crystal & space group & system & functional & remark & result \\
\hline
amorphous MoO3 with 4.1 OH per nm² (a model of molybdenum's native oxide) & - & reaction MoOCl4 → MoOCl3* + Cl*, 1.46 nm² cell, gas at 10 Pa & transition-state theory on HSE06-D3(BJ)//r2SCAN+rVV10 & r2SCAN+rVV10 missed its lab check on sticking probabilities; from a constrained structure, not a true saddle; one patch of a glass that a learned potential made; with estimated vibrations & Arrhenius activation energy for reaction from the adsorbed state (250 °C) 0.83 eV; log10 of the rate constant from the adsorbed state in s⁻¹ at 250 °C 4.4; log kb (base 10, backward reaction, s⁻¹) at 250 °C 5.5; log10(r_fwd / s⁻¹) per site at 250 °C, reverse reaction neglected -0.1 \\
cubic Sc2O3 & Ia-3 & Mg on Sc's site, on the 24d site with 6 O neighbours at a mean 2.12 Å, in the growth that favours it most, with chemical potentials relative to the elements of -4.85 eV for Mg and -8.01 eV for Sc & r2SCAN with HSE06 band edges + a polaron self-interaction correction & not checked against measurements & defect formation energy at the valence band maximum (q = 0) 1.84 eV \\
oxygen vacancy in amorphous indium–zinc oxide (In:Zn atomic ratio 1:2) & - & 156-atom sample no. 7 & HISS & a learned potential made the glass; not checked against measurements; corrected for the glass's own relaxation & CTL (+2/0) depth from the CBM, most stable site at each charge -0.25 eV \\
Ia-3 phase of In2O3 in which tungsten substitutes for 6.25% of the indium atoms (1.9×10²¹ dopants per cm³) & - & periodic array of neutral dopants, site beside 6 O, at the undoped r2SCAN lattice, site symmetry 2, no spin-orbit coupling & r²SCAN & not checked against measurements; another form is close in energy, and other methods may prefer it & height of the Fermi level above the conduction band bottom in the undoped crystal with the same free-electron density and a uniform neutralising background 1.702 eV \\
the gas-phase dissociation EtSH → CH2SH + CH3 & - & parent molecule: ethanethiol & r2SCAN-D4//ωB97X-D3(BJ) & not checked against measurements & bond dissociation energy at 0 K 3.17 eV \\
gas-phase reaction e + Nb(O)H3 → NbH3 + O⁺ + 2e & - & - & CCSD(T)//ωB97X-D3(BJ) & not checked against measurements; a large triples correction; a structure keeps a stray imaginary mode & thermochemical threshold at 0 K 21.68 eV \\
bulk GaAs (F-43m) in which 3.7% of the gallium sites are occupied by tin (impurity density 8.1×10²⁰ cm⁻³) & - & periodic array of neutral dopants, at the undoped r2SCAN lattice, no spin-orbit coupling & r²SCAN & the same calculation in HSE06 missed its lab check & calculated electron-induced band gap change in the pristine host (jellium model, equal carrier density) -0.005 eV \\
alpha-cristobalite SiO2 (101) surface, single silanol coverage 4.9 /nm² & - & reaction O-Zr(C5H5)(NMe2)2* + H → O-Zr(C5H5)(NMe2)* + HNMe2 (ligand's removal by a hydrogen atom; following O-H* + ZrCp(NMe2)3 → O-Zr(C5H5)(NMe2)2* + HNMe2; the grafted Zr is bonded to one O of the surface), 1.63 nm² cell & rev-vdW-DF2//r2SCAN+rVV10 & not checked against measurements; other bonds change too & net reaction energy including product desorption, from separated reactants to separated products -0.79 eV; product-complex energy relative to the separated reactants (products adsorbed, not yet desorbed) -1.89 eV; E_des of the gaseous product 1.10 eV \\
the reactant complex of the gas-phase reaction HN(CH3)2 + cyclo[NHSiH2NHSiH2] → CH3N(CH3)SiH2NHSiH2NH2 & - & singlet; second reactant: a molecular model of a silazane ring of two Si; surface modeled: silicon nitride & ωB97X-D3(BJ) & - & hydrogen–nitrogen distance for the bond that the reaction cleaves 1.01 Å; bond order (Mayer) of the H–N bond broken on going from reactants to products 0.96; silicon–nitrogen distance for the bond that the reaction cleaves 1.75 Å; bond order (Mayer) of the Si–N bond broken on going from reactants to products 1.00; H–N distance (bond formed in the reaction) 2.82 Å; Mayer bond order of the H–N bond formed in the reaction 0.00 \\
Br/Cu(100) with 11.8 Br atoms nm⁻² adsorbed on the originally clean surface & - & removal of one surface atom as CuBr(g), 1.01 nm² cell & rev-vdW-DF2//r2SCAN+rVV10 & not checked against measurements; a rebuilt layer, which a real surface needn't reach; an upper bound & E_rem, lowest value among the sites found, any ligands sourced from the surface 2.31 eV \\
a-HfO2 with an areal fluorine density of 6.7×10¹⁴ cm⁻² & - & reaction Hf(Me2amd)2* + F* + H(Me2amd)(g) → Hf(Me2amd)3* + HF(g) (Me2amd = N,N'-dimethylacetamidinate) at a top Hf atom (originally bonded to 5 F and 1 O), 1.19 nm² cell & ωB97M-V//r2SCAN+rVV10 & not checked against measurements; a state may be metastable; crowded by its periodic images; one patch of a glass that a learned potential made; the surface is metastable, as it has a lower form & ΔE_rxn for the ligand-uptake step 0.03 eV \\
electron-induced dipolar dissociation of gaseous RuOF3 into O⁻ and RuF3⁺ & - & - & PBE0-D3(BJ)//ωB97X-D3(BJ) & not checked against measurements; a ground state's spin is unsure & thermochemical threshold at 0 K 13.06 eV \\
HfZrO4 & Pc & Ga on Hf's site, polar orthorhombic phase, Hf and Zr in alternate (001) planes, charge +1, spin 1, about C1 symmetry, nucleus: O with 1 Hf at 2.02 Å, 1 Zr at 2.12 Å and 1 O at 2.26 Å, 2.86 Å from the atom with the most spin & HSE & a lower, rearranged state exists & net p-electron spin within the atom's projector augmented-wave sphere 0.501 electrons \\
polar orthorhombic HfO2 (No. 29) with Sr on 6.25% of cation sites, filling adjacent cation planes perpendicular to the b axis one after another, and compensating vacancies on 3.12% of O sites & - & stress-free, Hf30Sr2O62 cell, single domain, axis 1 the long one and 3 along the polarization as counted from fluorite & GGA-PBEsol & not checked against measurements & piezoelectric tensor component e33 -1.19 C m⁻²; piezoelectric tensor component e31 -1.71 C m⁻²; piezoelectric tensor component e32 -1.40 C m⁻²; piezoelectric tensor component e15 -0.44 C m⁻²; piezoelectric tensor component e24 0.45 C m⁻² \\
amorphous InGaZnO4 (cooled at 3 K/ps) & - & O atom (bonded to 1 In, 1 Ga and 2 Zn; 3.78 Å from the defect) at interstitial H (charge -1; as a hydroxyl; nearest metals Zn at 2.3 Å, Zn at 2.6 Å, Zn at 2.6 Å, In at 2.7 Å and Zn at 2.9 Å) & r²SCAN & not checked against measurements; a learned potential made the glass; metals trap two of the electrons, and in HSE06 such forms are almost never as stable as charge +1; includes a lasting rearrangement of the glass; without the cell's charged background, about 0.2 eV higher per unit of positive charge; with the core hole its sign may differ & O 1s binding energy shift without final-state effects, relative to the O average in the defect-free film -0.05 eV; initial-state ΔBE(O 1s) vs. the same atom without the defect -0.03 eV \\
reaction MoO2F2(g) + 8/3 BH3(g) → Mo(s) + 2/3 BF3(g) + 2 BH2OH(g) + H2(g) & - & - & ωB97M(2) with measured sublimation enthalpies & the same calculation in ωB97M-V missed its lab check & ΔHr at 298 K -5.89 eV \\
an isolated pair of neutral Ga and Te atoms & - & lowest electronic state found, relative to the separate atoms & scalar-relativistic LDA & not checked against measurements & interaction energy at a separation of 1.4 Å 26.89 eV; interaction energy at a separation of 1.5 Å 16.32 eV; interaction energy at a separation of 1.6 Å 9.209 eV; interaction energy at a separation of 1.8 Å 1.223 eV; interaction energy at a separation of 2 Å -2.208 eV; interaction energy at a separation of 2.2 Å -3.451 eV \\
gas-phase dissociative ionization e⁻ + Nb(NMe2) → Nb + NMe2⁺ + 2 e⁻ & - & - & CCSD(T)//ωB97X-D3(BJ) & not checked against measurements; a ground state's spin is unsure; the ion is taken intact, though it has a lower isomer & thermochemical threshold at 0 K 12.51 eV \\
gas-phase dissociative ionization e⁻ + InMe(NEtMe) → InMe + NEtMe⁺ (rearranged) + 2 e⁻ & - & - & B2GP-PLYP-D3(BJ)//ωB97X-D3(BJ) & not checked against measurements & thermochemical threshold at 0 K 6.24 eV \\
antimony substituting for a threefold-coordinated silicon atom bonded to three nitrogen atoms close to the interface of SiO2 on Si3N4 & - & 2.0 Å into the amorphous Si3N4 from interface 1 & HISS & one site in one model; not checked against measurements & passivation reaction energy (negative if exothermic) exchanging atoms with rhombohedral Sb and Si (Fermi level at mid-gap of amorphous Si3N4) 1.15 eV \\
Ga-Zn-O in the amorphous phase (Ga:Zn at. ratio 2:1) & - & Ga atom (neighbours O at 1.83, 1.85 and 1.89 Å; H at 2.00 Å; nearest metal Ga at 3.06 Å; 1.64 Å from the defect) at an O vacancy holding one H (charge 0; as H on metal; the missing O was bonded to 3 Ga; nearest metals Ga at 1.6 Å, Ga at 2.1 Å, Ga at 2.1 Å, Zn at 3.4 Å and Ga at 3.5 Å) & r²SCAN & not checked against measurements; a learned potential made the glass; this method's Ga and In couplings were 30 to 70% too small in two measured radicals; the isotropic part lacks core polarization; this form is never the stable one in HSE06 & isotropic hyperfine parameter for ⁶⁹Ga 1082 MHz; ⁶⁹Ga principal HFCC (smallest in magnitude) 1040 MHz; intermediate-magnitude ⁶⁹Ga A-tensor principal component 1042 MHz; ⁶⁹Ga hyperfine coupling Azz (largest-magnitude principal value) 1165 MHz \\
Zn-Zr codoped zincblende AlN with 8.33% and 8.33% of the cations replaced, respectively & - & stress-free, one quasi-random Al40Zn4Zr4N48 cell & HSE06 on r2SCAN+rVV10 geometries & not checked against measurements & energy relative to the wurtzite-type (B4) structure 45.8 meV per formula unit \\
reaction Co(tmeda)Cl2* → Co(CH3N(CH2)CH2CH2N(CH3)CH3)Cl2* + H* on Co/Si-terminated CoSi(100) & - & tmeda: tetramethylethylenediamine & r2SCAN+rVV10//rev-vdW-DF2 & this method puts whole depositions too far uphill; the energy of spin polarization is rev-vdW-DF2's; the slab's lower magnetic state isn't used & reaction energy for separately adsorbed reactants and products 0.42 eV \\
clean C54 TiSi2(001) surface & - & surface Ti atom (bonded to 8 Si, and to 5 C of the adsorbate; 0.5 Å above the adsorbate-free surface's top heavy atom) beside reacted Pt(MeCp)Me3 (split into C3H9Pt (on Si and Ti) and C6H7 (on Ti)), coverage 0.64 per nm² & RPBE ΔSCF on r2SCAN+rVV10 geometries & its lab check passed, but had no case like this; the thin slab distorts; the surface is metastable, as it has a lower form; other products may be lower & ΔBE(Ti 2p3/2) vs. the substrate peak 0.86 eV \\